Simulation summary

Crystal & Space group & System & Functional & Remark & Result \\
\hline
ScNiSi3 & Cmmm & (100) surface, 5.7 Å film & r2SCAN+rVV10 & - & DOS within ~0.2 eV of E$_F$ 0.462 states/eV per atom \\
MgAs$_2$O$_6$ & P$\bar{3}$1m, #162 & neutral As vacancy (VAs), relative to the pure elements, supercell of 27 atoms & MACE-MPA-0 (machine-learned potential) & - & defect formation energy 10.90 eV \\
Hf$_4$S$_7$Se & - & neutral Hf vacancy (VHf) (site 2 of 4) in a sheet, 36-atom simulation cell & HSE06 & doubtful & WF 6.78 eV \\
Tl2ReCl6 & Fm-3m & (111) surface, 11.2 Å film & PET-OMat-S (machine-learned potential) & not the ground state & specific surface energy 0.03 J/m² \\
Hf3Se4 & C2/m & (010) surface, 8.9 Å film & r2SCAN & - & specific surface energy 0.83 J/m² \\
Hf$_6$CuZn$_5$ intermetallic & Immm, #71 & - & SevenNet-0 (machine-learned potential) & - & E$_f$ -0.19 eV atom⁻¹ \\
strontium zinc antimonide Sr$_2$ZnSb$_2$ & Cmc2$_1$, #36 & - & PET-MAD-S 1.6 (machine-learned potential) & - & E$_f$ -1.02 eV atom⁻¹ \\
ZrNbTaAu$_2$ intermetallic & Cmcm, #63 & - & vdW-DF3-opt1 & doubtful: it includes the strain energy of another functional's geometry & ΔE$_{mix}$ vs. I4/mmm Nb$_2$TaAu$_2$ and I4/mmm Zr$_2$TaAu$_2$ -7.437 meV atom⁻¹ \\
barium lead zirconium oxide BaPbZr$_2$O$_6$ & Cm, #8 & neutral interstitial Cu atom ($\mathrm{Cu_{i}}$), 30-atom simulation cell & optB88-vdW & - & computed largest energy gap near the Fermi level 1.613 eV; computed occupied-unoccupied gap 0.000 eV \\
CaC$_4$O$_4$ & I4$_1$/amd, #141 & - & HSE06 & - & computed lowest direct band-gap energy E$_{dir}$ 5.600 eV \\
Pt$_3$AgCu$_8$ intermetallic & - & (001)-oriented slab, ~13 Å slab cut parallel to {111} of the cubic parent structure, with Co occupying the outermost Cu sites & PBEsol & doubtful & spin polarization ratio near the Fermi energy -53.49 % \\
Mn$_2$FePd$_3$Ni$_6$ intermetallic & Amm2, #38 & neutral antisite Mn on the Pd sublattice (MnPd) (next to 2 Fe, 2 Mn, 6 Ni and 2 Pd), relative to the pure elements, supercell of 24 atoms & r2SCAN & - & defect formation energy 0.11 eV \\
Pt$_2$Ni intermetallic & I4$_1$/amd, #141 & (001)-oriented surface, 5.7 Å thick layer & vdW-DF-C09 & - & magnetization M 0.55 μB/atom \\
titanium niobium germanide TiNbGe & I4/mmm, #139 & substitutional Sn impurity at the Nb site (SnNb), substituted fraction x = 1/10 & SevenNet-l3i5 (machine-learned potential) & - & substitutional energy 1.24 eV \\
Co4InS8 & F-43m & (001) surface, 14.4 Å film & HSE06 & - & DOS within ~0.2 eV of E$_F$ 0.331 states/eV per atom \\
alpha-TiAu & - & substitutional W impurity at the Au site (WAu), substituted fraction x = 1/16 & optB88-vdW & - & DOS within ~0.4 eV of E$_F$ 0.734 states/eV per atom \\